Computed values

| Compound | Case | Functional | Remark | E_B(Ge 3d5/2) (adsorbate-free surface E_vac = 0, calibrated to one experimental line) [eV] | Ge 3d5/2 binding energy shift relative to the substrate peak [eV] |
|---|---|---|---|---|---|
| adsorbate-free (100) surface of Si0.5Ge0.5 with p(2×2)-ordered tilted dimers | surface Ge atom (bonded to Si and 2 Ge, and to Mo of the adsorbate; 0.5 Å below the adsorbate-free surface's top heavy atom) beside reacted Mo(CO)6 (split into C5MoO5 (on Ge and Si) and CO (on Si)), coverage = 0.82/nm2 | HSE06 ΔSCF on r2SCAN+rVV10 geometries | its lab check passed, but had no case like this; one random arrangement of the alloy; a 3p hole stands in for the 3d one; other products may be lower | 34.01 | 0.07 |
| bare Ge(100), with buckled dimers (p(2×2)) | surface Ge atom (bonded to 3 Ge, and to Cl of the adsorbate; 0.6 Å below the adsorbate-free surface's top heavy atom) beside intact adsorbed AlCl3, coverage 0.78 per nm² | HSE06 ΔSCF on r2SCAN+rVV10 geometries | its lab check passed, but had no case like this; a 3p hole stands in for the 3d one | 34.28 | 0.46 |